Computed values

rhombohedral BiTlNa2Br6 in R3 by r2SCAN meta-GGA => hole effective mass m_h* harmonically averaged over directions 0.952 m0, maximum zone-centre vibrational frequency of the computational cell 161.7 cm⁻¹